We ran WC on B2 ZrRu (same cell size and shape as CuZr) and found that its density of electronic states g(E) within roughly 0.2 eV on either side of the Fermi level is 0.298 states/eV per atom and its avg. Fermi velocity vF is 6.423 10⁵ m/s.